Computed values

a free-standing (110) film of 2 cation layers cut from tetragonal (P42/nmc) HfO2, indexed on a 3.6 × 3.6 × 5.2 Å cell, bare, held to its symmetry / r2SCAN+rVV10 (remark: not checked against measurements; keeps its phase only while its symmetry is held) / surface energy (mean of both faces): 3.19 J m⁻² / energy difference E − Em (m: bulk monoclinic P21/c phase): 2714.2 meV per cation / energy relative to the most stable structure found for this film: 1285 meV per cation / absolute difference in E_vac between the top and bottom surfaces: 0.00 eV